First-principles data

compound & space group & case & method & remark & result \\
\hline
stannite-type Cu$_2$HgGeS$_4$ & - & Ti dopant on a Hg site, 1 in 5 & PBEsol+DMFT & - & largest long-lived d-shell local moment in the paramagnetic state 1.773 μ_B; largest instantaneous d-shell moment m$_{inst}$ 2.104 μ_B \\
diaboleite (H$_4$Pb$_2$CuO$_4$Cl$_2$) & - & Se dopant on a Cl site (1-fold site), 1 in 4 & PBEsol+DMFT & - & largest long-lived d-shell local moment in the paramagnetic state 0.864 μ_B; largest instantaneous d-shell moment m$_{inst}$ 0.969 μ_B \\
D03 Fe$_3$Si & - & Sb dopant on a Si site, 1 in 8 & PBEsol+DMFT & - & largest long-lived d-shell local moment in the paramagnetic state 2.330 μ_B; largest instantaneous d-shell moment m$_{inst}$ 2.594 μ_B \\
MnGaGe & P4/nmm & Re dopant on a Ge site, 1 in 8 & PBEsol+DMFT & - & largest long-lived d-shell local moment in the paramagnetic state 2.759 μ_B; largest instantaneous d-shell moment m$_{inst}$ 3.135 μ_B \\
Cs2NiP2S6 & P21/c & Rb substituting for Cs, 1 in 8 & PBEsol+DMFT & - & largest long-lived d-shell local moment in the paramagnetic state 1.819 μ_B; largest instantaneous d-shell moment m$_{inst}$ 1.880 μ_B \\
W6Fe7 & R-3m & (10-11) surface, 4.0 Å film & PBEsol+DMFT & - & largest long-lived d-shell local moment in the paramagnetic state 1.826 μ_B; largest instantaneous d-shell moment m$_{inst}$ 2.376 μ_B; quasiparticle mass renormalisation 2.628 \\
TaCo$_2$ & Fd$\bar{3}$m & W dopant on a Ta site, 1 in 8 & PBEsol+DMFT & - & largest long-lived d-shell local moment in the paramagnetic state 0.254 μ_B; largest instantaneous d-shell moment m$_{inst}$ 1.479 μ_B \\
La$_2$Ni$_3$AlGe$_4$ & P$\bar{4}$m2 & Ga dopant on a Ge site (site 1 of 3), 25% Ga & PBEsol+DMFT & - & largest long-lived d-shell local moment in the paramagnetic state 0.053 μ_B; largest instantaneous d-shell moment m$_{inst}$ 0.998 μ_B \\
Rh$_3$Sn(100) surface & I4/mmm & 4.0 Å film & PBEsol+DMFT & - & largest long-lived d-shell local moment in the paramagnetic state 0.273 μ_B; largest instantaneous d-shell moment m$_{inst}$ 1.301 μ_B; quasiparticle mass renormalisation 1.342 \\
Fe$_2$Co$_2$Ni & R3m & - & PBEsol+DMFT & - & largest long-lived d-shell local moment in the paramagnetic state 1.832 μ_B; largest instantaneous d-shell moment m$_{inst}$ 2.396 μ_B; quasiparticle mass renormalisation 3.105 \\
Sc$_3$Mn$_2$IrSn$_3$ & Amm2 & - & PBEsol+DMFT & - & largest long-lived d-shell local moment in the paramagnetic state 3.483 μ_B; largest instantaneous d-shell moment m$_{inst}$ 3.636 μ_B \\
TiPt$_8$ & I4/mmm & - & PBEsol+DMFT & - & largest long-lived d-shell local moment in the paramagnetic state 0.000 μ_B; largest instantaneous d-shell moment m$_{inst}$ 1.543 μ_B; quasiparticle mass renormalisation 1.004 \\
LaVNiP$_2$ & I$\bar{4}$m2 & Sr dopant on a La site, 1 in 5 & PBEsol+DMFT & - & largest long-lived d-shell local moment in the paramagnetic state 0.789 μ_B; largest instantaneous d-shell moment m$_{inst}$ 2.003 μ_B \\
C11b Cr$_2$Al & I4/mmm & - & PBEsol+DMFT & - & largest long-lived d-shell local moment in the paramagnetic state 0.275 μ_B; largest instantaneous d-shell moment m$_{inst}$ 1.950 μ_B \\
CaPd$_2$O$_4$ & I4$_1$/a & neutral Ca monovacancy, 28-atom cell & PBEsol+DMFT & - & largest long-lived d-shell local moment in the paramagnetic state 0.250 μ_B; largest instantaneous d-shell moment m$_{inst}$ 1.239 μ_B \\
NiB$_4$ & R$\bar{3}$m & N dopant on a B site (7-fold site), 1 in 52 & PBEsol+DMFT & - & largest long-lived d-shell local moment in the paramagnetic state 0.043 μ_B; largest instantaneous d-shell moment m$_{inst}$ 1.054 μ_B \\
V$_3$Mn$_4$Si & R$\bar{3}$m & As dopant on a Si site, 1 in 4 & PBEsol+DMFT & - & largest long-lived d-shell local moment in the paramagnetic state 0.310 μ_B; largest instantaneous d-shell moment m$_{inst}$ 1.927 μ_B \\
ZnMn$_3$O$_7$ & R$\bar{3}$ & neutral Mn self-interstitial, 44-atom cell & PBEsol+DMFT & not the ground state & largest long-lived d-shell local moment in the paramagnetic state 4.752 μ_B; largest instantaneous d-shell moment m$_{inst}$ 4.778 μ_B \\
RuIrO4 & Cmmm & (010) surface, 9.5 Å film & PBEsol+DMFT & - & largest long-lived d-shell local moment in the paramagnetic state 0.398 μ_B; largest instantaneous d-shell moment m$_{inst}$ 1.484 μ_B; quasiparticle mass renormalisation 1.240 \\
NbCl$_2$I$_2$ & Immm & - & PBEsol+DMFT & - & largest long-lived d-shell local moment in the paramagnetic state 0.000 μ_B; largest instantaneous d-shell moment m$_{inst}$ 1.579 μ_B \\
CoPt$_3$Ni$_3$ & R3m & - & PBEsol+DMFT & - & largest long-lived d-shell local moment in the paramagnetic state 1.393 μ_B; largest instantaneous d-shell moment m$_{inst}$ 1.857 μ_B; quasiparticle mass renormalisation 2.506 \\
Ca3FeN3 & Cmcm & - & PBEsol+DMFT & - & largest long-lived d-shell local moment in the paramagnetic state 2.624 μ_B; largest instantaneous d-shell moment m$_{inst}$ 2.891 μ_B \\
In3GaP4 & Pm & Ru substituting for Ga, 1 in 4 & PBEsol+DMFT & - & largest long-lived d-shell local moment in the paramagnetic state 0.281 μ_B; largest instantaneous d-shell moment m$_{inst}$ 1.405 μ_B \\
FePd$_3$ & P6$_3$/mmc & - & PBEsol+DMFT & - & largest long-lived d-shell local moment in the paramagnetic state 3.019 μ_B; largest instantaneous d-shell moment m$_{inst}$ 3.121 μ_B \\
beta-Mn-type Mo$_3$Al$_2$C(001) surface & - & 3.4 Å film & PBEsol+DMFT & - & largest long-lived d-shell local moment in the paramagnetic state 0.304 μ_B; largest instantaneous d-shell moment m$_{inst}$ 1.801 μ_B; quasiparticle mass renormalisation 1.181 \\
Cu$_3$V$_2$O$_8$ & P$\bar{1}$ & Ge dopant on a vanadium site, 1 in 4 & PBEsol+DMFT & - & largest long-lived d-shell local moment in the paramagnetic state 0.846 μ_B; largest instantaneous d-shell moment m$_{inst}$ 0.950 μ_B \\
Y$_2$FeC$_2$(001) surface & C2/m & 11.3 Å film & PBEsol+DMFT & - & largest long-lived d-shell local moment in the paramagnetic state 0.721 μ_B; largest instantaneous d-shell moment m$_{inst}$ 1.859 μ_B; quasiparticle mass renormalisation 1.571 \\
FeAl & Imma & - & PBEsol+DMFT & - & largest long-lived d-shell local moment in the paramagnetic state 1.187 μ_B; largest instantaneous d-shell moment m$_{inst}$ 2.007 μ_B; quasiparticle mass renormalisation 3.175 \\
YTiGe & I4/mmm & - & PBEsol+DMFT & - & largest long-lived d-shell local moment in the paramagnetic state 0.539 μ_B; largest instantaneous d-shell moment m$_{inst}$ 1.699 μ_B; quasiparticle mass renormalisation 1.285 \\
PdNiSb & F-43m & (110) surface, 6.2 Å film & PBEsol+DMFT & - & largest long-lived d-shell local moment in the paramagnetic state 0.259 μ_B; largest instantaneous d-shell moment m$_{inst}$ 0.987 μ_B; quasiparticle mass renormalisation 1.523 \\
L21 MnCo$_2$Ge & - & Pt dopant on a Ge site, 1 in 8 & PBEsol+DMFT & - & largest long-lived d-shell local moment in the paramagnetic state 3.459 μ_B; largest instantaneous d-shell moment m$_{inst}$ 3.631 μ_B \\
ilmenite-type ZnSnO3 & R-3 & Co substituting for Zn, 1 in 8 & PBEsol+DMFT & - & largest long-lived d-shell local moment in the paramagnetic state 2.884 μ_B; largest instantaneous d-shell moment m$_{inst}$ 2.906 μ_B \\